DFT results

Task: estimate the PBE0 result for lutetium yttrium aluminum oxide (Lu8YAl7O24) in P-1, no. 2.
Answer: volume 10.4 Å³/atom

Q: What does DFT-r2SCAN give for barium strontium carbide (Ba2Sr4C9) in C2/m, no. 12?
A: The volume is 18.4 Å³/atom.